Calculated properties

When one additional B atom incorporated in an amorphous TiN matrix (averaged over amorphous models, bottleneck saddle of the minimum-barrier percolation path) is calculated with r²SCAN (remark: a learned potential made the glass), the distance from B to the nearest host atom is 1.40 Å and the coordination number of B is 5.5.
When Zn on Ge's site in rutile GeO2 (P42/mnm) (charge -1, spin 1/2, about D2h symmetry, nucleus: Ge with 6 O at 1.84 to 1.93 Å, 2.87 Å from the atom with the most spin, mean of 2 alike) is calculated with HSE06, the ⁷³Ge quadrupolar coupling constant is -24.0 MHz, the asymmetry parameter η is 0.51, the spin density integrated over the atom's Voronoi cell is -0.003 electrons, the l = 0 projected spin population in the atom's PAW sphere is -0.004 electrons and the net p-electron spin within the atom's projector augmented-wave sphere is -0.002 electrons.